Calculated properties

Within DD-RSH-CAM, a Ge-for-S substitution (GeS) in hexagonal GaS (1 of 16 replaced) (remark: doubtful) is found to have a theoretical max. energy gap near EF of 0.997 eV. As measured, undoped GaS (P63/mmc) has a band gap of 2.5 eV.

Within HSE06, P substituting for Se (site 1 of 3) in a sheet of Hf2PtS3Se3 (1 in 9) is found to have a theoretical max. energy gap near EF of 1.290 eV and a theoretical energy gap between occupied and unoccupied states of 0.000 eV.

Within LDA, a neutral Se vacancy (site 2 of 2) in RbCrSe2 in R3m (28-atom cell) is found to have a theoretical max. energy gap near EF of 0.307 eV and a theoretical energy gap between occupied and unoccupied states of 0.000 eV.

Within r2SCAN50, C4CoHgN4S4 in I-4 is found to have a theoretical max. energy gap near EF of 6.601 eV, a theoretical energy gap between occupied and unoccupied states of 6.601 eV and a largest on-site spin moment of 2.716 μ_B.

The neutral Tl self-interstitial (Tl(i)) in Cl5Cs4Tl in I4 (supercell of 40 atoms) was studied in r2SCAN, where its theoretical max. energy gap near EF equals 2.368 eV and its theoretical energy gap between occupied and unoccupied states equals 1.018 eV.

Within r2SCAN, an Al-for-Zn substitution (AlZn) (site 4 of 5) in OZn in P3m1 (1 of 15 replaced) is found to have a theoretical max. energy gap near EF of 0.914 eV and a theoretical energy gap between occupied and unoccupied states of 0.000 eV. Experimentally, undoped OZn (P63mc) has a band gap of 3.44 eV (0 K).

A neutral In interstitial in CaIn2PbCl6 in R3 (30-atom cell) was studied in PBE0-1/3 (remark: doubtful: the run may have ended in a false, metastable or unconverged electronic or spin state), where its theoretical max. energy gap near EF equals 0.995 eV, its theoretical energy gap between occupied and unoccupied states equals 0.000 eV, its total spin moment ms of the cell equals 0.500 μ_B and its largest on-site spin moment equals 0.092 μ_B.

Within vdW-DF2, S substituting for Te in AgAl3As2Te2 in P-4m2 (1 in 8) is found to have a theoretical max. energy gap near EF of 0.627 eV and a theoretical energy gap between occupied and unoccupied states of 0.627 eV.

Within HSE06, Br2KLi in Cmcm is found to have a theoretical max. energy gap near EF of 5.507 eV and a theoretical energy gap between occupied and unoccupied states of 5.507 eV.

Ir substituting for Nb (6-fold site) in CsSr2Nb3O10 in P4/mmm (1 in 6) was studied in RS-DDH, where its theoretical max. energy gap near EF equals 0.877 eV, its theoretical energy gap between occupied and unoccupied states equals 0.000 eV, its total spin moment ms of the cell equals 2 μ_B and its largest on-site spin moment equals 1.091 μ_B.

A neutral O monovacancy (VO) in IrO4Rb4 in I4/m (supercell of 36 atoms) was studied in HSE06 (remark: not the ground state; doubtful), where its theoretical max. energy gap near EF equals 0.549 eV.

Within HSE06, Cd3S2Se in Immm is found to have a theoretical max. energy gap near EF of 0.702 eV and a theoretical energy gap between occupied and unoccupied states of 0.702 eV.

A Na-for-K substitution (NaK) (site 3 of 3) in K3Nb2O9Ta in Pm (1 of 6 replaced) was studied in OFR2, where its theoretical max. energy gap near EF equals 2.041 eV and its theoretical energy gap between occupied and unoccupied states equals 2.041 eV.

CuGeSe7Y3 in P63 was studied in r2SCAN+rVV10, where its theoretical max. energy gap near EF equals 1.482 eV and its theoretical energy gap between occupied and unoccupied states equals 1.482 eV.

Within GW (G0W0 from HSE06), Ba3O5Si in I4/mcm is found to have a theoretical max. energy gap near EF of 5.592 eV and a theoretical energy gap between occupied and unoccupied states of 5.592 eV.

Within MS1, Ca3Lu4O9 in R3 is found to have a theoretical max. energy gap near EF of 4.094 eV and a theoretical energy gap between occupied and unoccupied states of 4.094 eV.